Computed values

Within r2SCAN, NbCo5 (P4/mmm) is found to have a maximum local moment m$_{max}$ of 2.05 μB, a μ$_{0M}$ of 0.95 T, a Fermi-level spin polarization magnitude of 81 % and an E(lowest non-FM order) − E(FM) of 6 meV per magnetic atom.
Within r2SCAN, triclinic Ca$_{3}$La$_{3}$O$_{12}$Os$_{2}$ (P1) is found to have a magnetic moment of 0.0 Bohr magnetons per atom.
monoclinic N$_{10}$OSc$_{6}$Ti$_{6}$ (C2/m) was studied in r2SCAN, where its V/N equals 11 Å3/atom.
Within r2SCAN, tetragonal CaGa$_{2}$Pd$_{2}$ (P4/nmm) is found to have a D$_{calc}$ of 6.98 g/cm^3, a ΔE vs. competing phases of 12 meV per atom, a crystal binding energy relative to isolated atoms of 3.95 eV atom⁻¹ and an electronic density of states at the Fermi level N(E$_{F}$) of 0.52 per eV per atom.
rhombohedral Fe$_{3}$Nb$_{3}$Si$_{2}$ (R$\bar{3}$m) was studied in r2SCAN, where its V/N equals 14 Å3/atom.
tetragonal N$_{4}$OTi$_{8}$ (P$\bar{4}$m2) was studied in r2SCAN, where its D$_{calc}$ equals 5.05 g/cm^3, its ΔE vs. competing phases equals 53 meV per atom, its crystal binding energy relative to isolated atoms equals 6.26 eV atom⁻¹ and its electronic density of states at the Fermi level N(E$_{F}$) equals 0.60 per eV per atom.
calcite-type InBO3 (R-3c) was studied in r2SCAN, where its formation energy equals -2.3 eV atom⁻¹.
Within r2SCAN, rhombohedral NaO$_{4}$PbRbTi (R3) is found to have a D$_{calc}$ of 4.71 g/cm^3 and a crystal binding energy relative to isolated atoms of 4.85 eV atom⁻¹.